{"formula": "Cu1 Ga1 O1 S1", "sg": "P21/c, No. 14", "xc": "PET-OMat-S (machine-learned potential)", "volume per atom [Å³ per atom]": 17.4}
{"formula": "As2 Cd2 Pb1 Sb2 Sn1", "sg": "P1, No. 1", "xc": "r2SCAN+rVV10", "remark": "doubtful: it includes the strain energy of another functional's geometry", "formation energy from the elements [eV/atom]": -0.04}
{"formula": "Ti4CrCN4", "sg": "R-3m", "case": "neutral N-on-C antisite, 40-atom cell", "xc": "DFT (PBEsol)", "D(E) averaged from about 0.4 eV below to about 0.4 eV above EF [states/eV per atom]": 0.404, "spin polarisation of the electronic states near the Fermi level [%]": 1.00, "net spin magnetisation per cell [μB]": 7.443, "highest spin magnetic moment among all atomic sites [μB]": 1.871}
{"formula": "B2 V2 Zr1", "sg": "I4/mmm, No. 139", "case": "molybdenum on the vanadium site (Mo_{V}), 1 of 10 replaced", "xc": "r2SCAN meta-GGA", "ΔE_sub [eV]": 0.17}
{"formula": "Mn1 O6 Pd1 Pt1", "sg": "P312, No. 149", "xc": "LDA+U", "magnetic moment per atom [μB/atom]": 0.33}
{"formula": "Ba1 Ge3 Pd1 (1 0 0)", "sg": "I4mm, No. 107", "case": "4.5 Å thick film", "xc": "r2SCAN meta-GGA", "surface energy per unit area [J/m^2]": 0.74}
{"formula": "Mg1 Se3 Zn2", "sg": "I-4m2, No. 119", "case": "neutral selenium vacancy (V_{Se}) (next to 4 Zn), 30-atom simulation cell", "xc": "DD-RSH-CAM", "calculated widest band gap in the vicinity of the Fermi level [eV]": 3.028, "calculated HOMO-LUMO energy gap ΔEHL [eV]": 3.028}
{"formula": "Au1 Sc1 (1 1 0)", "sg": "Pm-3m, No. 221", "case": "9.5 Å thick film", "xc": "DFT (PBEsol)", "electron work function [eV]": 3.73}
{"formula": "Ag1 Al1 Y1", "sg": "P-62m, No. 189", "xc": "DFT (PBEsol)", "volume per atom [Å³ per atom]": 20.7}
{"formula": "Ca1 In2 O4", "sg": "Cmcm, No. 63", "case": "phosphorus on the oxygen site (P_{O}) (next to 2 Ca and 3 In), 1 of 16 replaced", "xc": "DFT (PBEsol)", "ΔE_sub [eV]": 6.06}
{"formula": "Ag7 In1", "sg": "Fm-3m, No. 225", "case": "cadmium on the indium site (Cd_{In}), 1 of 4 replaced", "xc": "r2SCAN meta-GGA", "D(E) averaged from about 0.4 eV below to about 0.4 eV above EF [states/eV per atom]": 0.245}
{"formula": "Au1 Rh3 Y4", "sg": "P4/mmm, No. 123", "case": "neutral yttrium vacancy (V_{Y}) (14-fold site), 32-atom simulation cell", "xc": "r2SCAN+SOC", "D(E) averaged from about 0.4 eV below to about 0.4 eV above EF [states/eV per atom]": 0.529}
{"formula": "F1 Lu1 O3 Se1 (1 0 0)", "sg": "P21/m, No. 11", "case": "8.5 Å thick film", "xc": "TM", "remark": "doubtful: it includes the strain energy of another functional's geometry", "surface energy per unit area [J/m^2]": 0.54}
{"formula": "rock-salt ScS", "sg": "Fm-3m", "case": "Li substituting for Sc, 6.25% Li", "xc": "r2SCAN meta-GGA", "D(E) averaged from about 0.4 eV below to about 0.4 eV above EF [states/eV per atom]": 0.490}
{"formula": "Fe1 O6 Rb2 Se2", "sg": "R-3m, No. 166", "case": "neutral selenium vacancy (V_{Se}), 44-atom simulation cell", "xc": "MS0", "net spin magnetisation per cell [μB]": 14, "highest spin magnetic moment among all atomic sites [μB]": 4.132}
{"formula": "Ag1 Au1 (0 0 1)", "sg": "Pmma, No. 51", "case": "20.0 Å thick film", "xc": "r2SCAN+rVV10+SOC", "remark": "doubtful: it includes the strain energy of another functional's geometry", "surface energy per unit area [J/m^2]": 1.26}
{"formula": "monoclinic InVO4", "sg": "C2/m, No. 12", "case": "niobium on the indium site (Nb_{In}) (site 2 of 2), 1 of 4 replaced", "xc": "HSE06 hybrid DFT", "remark": "doubtful: it includes the strain energy of another functional's geometry", "ΔE_sub [eV]": -2.69}
{"formula": "As1 Sn2 Te1", "sg": "P-3m1, No. 164", "case": "neutral antisite tin on the arsenic sublattice (Sn_{As}) (site 1 of 2), supercell size: 36 atoms, reference: pure elements", "xc": "DFT (PBEsol)", "formation energy [eV]": 0.15}
{"formula": "LaNbPO", "sg": "P4/nmm", "case": "(100) surface, 8.0 Å film", "xc": "DFT (PBEsol)", "electron work function [eV]": 3.51}
{"formula": "Cd4 Hg3 Te7", "sg": "C2, No. 5", "case": "selenium on the tellurium site (Se_{Te}) (site 5 of 7), 1 of 14 replaced", "xc": "PET-OMat-S+D3(BJ) (machine-learned potential)", "ΔE_sub [eV]": -0.34}
{"formula": "Cr1 S6 Ta2", "sg": "C2/m, No. 12", "case": "2D form, 1-layer-thick film", "xc": "PBEsol+SOC", "electron work function [eV]": 5.34}
{"formula": "C3 Nb2 Y2 (0 0 1)", "sg": "C2/m, No. 12", "case": "10.9 Å thick film", "xc": "r2SCAN+D3(BJ)", "electron work function [eV]": 3.69}
{"formula": "Pd5Se", "sg": "C2/m", "case": "(010) surface, 6.5 Å film", "xc": "r2SCAN meta-GGA", "electron work function [eV]": 5.01}
{"formula": "La4 Ni1 Pd2 Pt1", "sg": "Pmm2, No. 25", "xc": "r2SCAN meta-GGA", "transverse elastic wave velocity in the polycrystal [km s⁻¹]": 1.468, "Debye temperature ΘD from the average sound velocity [K]": 169.1}